First-principles data

the RPA on formation and cohesion (on r²SCAN's orbitals) predicts that L10 MnGa [#123] has a RPA cohesive energy of 2.82 eV atom⁻¹.
r2SCAN gives Ag$_{2}$In$_{2}$GeS$_{6}$ [#9] a theoretical density of 4.54 g/cm^3, a decomposition energy ΔE$_{d}$ (compound minus competing phases) of 0 meV atom⁻¹ and an E$_{coh}$ of 3.45 eV atom⁻¹. When it is measured, the density is 4.6604 g/cm³ (monoclinic, calculated from X-ray cell, X-ray diffraction).
r2SCAN gives the 211 MAX phase Ti$_{2}$AlC(10$\bar{1}$0) surface a WF of 4.06 eV.
the RPA on the bulk modulus (on r²SCAN's orbitals) predicts that the barium beryllium phosphide BaBe$_{2}$P$_{2}$ [#139] has a bulk modulus K calculated within the RPA of 72 GPa.
r2SCAN gives the holmium platinum silicide HoPt$_{5}$Si [#123] (remark: 4f levels left out) a calculated band-gap energy of 0.00 eV.
r²SCAN+rVV10 gives the (10$\bar{1}$4) facet of lead bismuth telluride PbBi$_{4}$Te$_{7}$ [#164] an E$_{surf}$ of 0.42 J/m².
HSE06 predicts that LiAs (lithium monoarsenide) [#14] has a calculated direct gap E$_{g}$^dir of 1.24 eV and a calculated SOC-corrected band gap of 0.98 eV.
r²SCAN+U+rVV10 predicts that the copper oxide Cu$_{4}$O$_{3}$ [#141] has a net magnetic moment μ of 0.00 Bohr magnetons per atom.
r2SCAN gives the niobium boride Nb$_{3}$B$_{2}$ [#127] an E$_{form}$ of -0.72 eV atom⁻¹.
r2SCAN predicts that BaCa(CO3)2 [P21/m] has a theoretical density of 3.70 g/cm^3, a decomposition energy ΔE$_{d}$ (compound minus competing phases) of -3 meV atom⁻¹ and an E$_{coh}$ of 6.08 eV atom⁻¹. Measurements on it find a density of 3.7 g/cm³ (barytocalcite).
r2SCAN predicts that the (001) facet of strontium calcium manganese oxide SrCaMnO$_{4}$ [#107] has an E$_{surf}$ of 0.77 J/m².
r²SCAN+rVV10 gives the TlSeS(110) surface [#5] an E$_{surf}$ of 0.29 J/m².
r2SCAN gives the cesium magnesium hydride Cs$_{3}$Mg$_{2}$H$_{7}$ [#139] an average energy required to remove all H$_{2}$ of 1.17 eV per molecule and a total mass fraction releasable as H$_{2}$ of 1.55 %.
AFQMC on cohesion (against r²SCAN) gives Rb$_{2}$Ca(TeO$_{3}$)$_{2}$ [#166] an AFQMC correction to the cohesive energy of -0.04 eV atom⁻¹.
r2SCAN predicts that the double perovskite K$_{2}$LiInF$_{6}$(100) surface has an E$_{surf}$ of 0.43 J/m².
spin-polarised G0W0@r²SCAN predicts that the magnesium chromium fluoride MgCrF$_{6}$ [#148] (start: r²SCAN) has a lowest empty d level relative to the conduction band minimum (G0W0 on top of r²SCAN) of 0.00 eV.
r²SCAN+rVV10 predicts that the C$_{20}$H$_{4}$B$_{2}$F$_{10}$(100) surface [#2] has an E$_{surf}$ of 0.15 J/m².
r2SCAN predicts that the (001) facet of zinc indium tin phosphide ZnIn$_{2}$SnP$_{4}$ [#82] (remark: may be polar) has an E$_{surf}$ of 1.03 J/m².
HSE06 gives the gallium aluminum oxide Ga$_{2}$Al$_{4}$O$_{9}$ [#12] a calculated direct gap E$_{g}$^dir of 5.63 eV and a calculated SOC-corrected band gap of 5.53 eV.
r²SCAN+U predicts that Co$_{3}$(AsO$_{4}$)$_{2}$ (cobalt arsenate) [#14] has an E$_{form}$ of -1.44 eV atom⁻¹. In the lab, Co3(AsO4)2 (phase not stated) shows a formation enthalpy of -1864.3 kJ/mol (298.15 K).
r²SCAN+DMFT at 600 K with a fixed double counting, paramagnetic predicts that the titanium chromium carbide TiCrC$_{2}$ [#166] (double counting: fixed, bands: r2scan, kelvin: 600) has a PM-state E$_{gap}$ (DMFT) of 0.0 eV, a DMFT mass enhancement of 1.49, a DMFT Sommerfeld coefficient C$_{el}$/T per formula unit of 6.4 mJ/(mol K²), a max. long-lived local moment m$_{z}$ (DMFT, PM phase) of 0.54 μ_B and a largest equal-time local moment ⟨m_z²⟩^(1/2) from dynamical mean-field theory (DMFT) of 1.98 μ_B.
r2SCAN predicts that the strontium iridium oxide Sr$_{3}$Ir$_{2}$O$_{7}$ [#13] has a volume per atom of 13.2 Å³ per atom.
r2SCAN gives Sc$_{3}$AsS$_{2}$ [#71] an E$_{form}$ of -1.95 eV atom⁻¹.
HSE06 gives benitoite-type BaSi$_{4}$O$_{9}$ a calculated band-gap energy of 6.19 eV.
r²SCAN+U+rVV10 gives Rb2Cu(SO4)2·6H2O [P21/c] (remark: the magnetic order is undecided) a largest atomic magnetic moment of 0.78 μ_B, a saturation magnetisation μ_0M_s of 0.04 T and an energy gain of the FM state over the most stable alternative spin configuration of 0.0 meV per magnetic atom.
r²SCAN+rVV10 predicts that LiHC$_{2}$O$_{2}$ [#2] has a calculated band-gap energy of 3.58 eV.
spin-polarised G0W0@HSE06 (with PBEsol+U's spin-orbit coupling added) gives the barium manganese oxide BaMn$_{2}$O$_{4}$ [#11] a conduction band edge spin splitting (HSE06+G0W0 with SOC) of 0.00 eV, a HSE06+G0W0 band gap with spin-orbit coupling of 3.73 eV and an onset of unoccupied d states measured from E$_{C}$ (G0W0+SOC, HSE06 starting point) of 0.00 eV.
r²SCAN+rVV10 predicts that Hg3AsBr3 [Pnma] has a volume per atom of 28.9 Å³ per atom.
HSE06 gives the strontium magnesium phosphide Sr$_{2}$MgP$_{2}$ [#36] a calculated direct gap E$_{g}$^dir of 2.21 eV and a calculated SOC-corrected band gap of 1.96 eV.
r²SCAN+U predicts that the lanthanum molybdenum oxide La$_{7}$Mo$_{7}$O$_{30}$ [#148] (remark: the magnetic order is undecided) has a largest atomic magnetic moment of 1.67 μ_B, a saturation magnetisation μ_0M_s of 0.06 T and an energy gain of the FM state over the most stable alternative spin configuration of 0.0 meV per magnetic atom.
r2SCAN gives BeGeAs$_{2}$ [#122] an E$_{form}$ of -0.24 eV atom⁻¹.
r2SCAN gives the lithium tungsten oxide Li$_{3}$WO$_{4}$ [#13] an E$_{form}$ of -2.26 eV atom⁻¹.